We ran DFT-PBEsol on trimagnesium dibismuthide (R3̄c) and found that its formation energy is -0.20 eV/atom. When Mg3Bi2 (La2O3 type (D5_2), P-3m1) is measured, the formation enthalpy is -155 kJ/mol (298 K). We ran DFT-r2SCAN on a neutral Au-on-P antisite in SrAuP (Pmmm) (24-atom cell, from the pure elements) and found that its formation energy is 0.68 eV. We ran DFT-PBEsol on an As atom occupying a S lattice site (As(S)) (site 4 of 4) in a sheet of ordered W₀.₂Mo₀.₈S₀.₈Se₁.₂ (12.5% As) (remark: doubtful) and found that its net spin moment of the cell is 0.301 μB and its largest spin moment on one atom is 0.042 μB. We ran DFT-r2SCAN on B2 PdAl (Pm-3m) and found that its density of states within about 0.4 eV of the Fermi level is 0.301 states/eV per atom.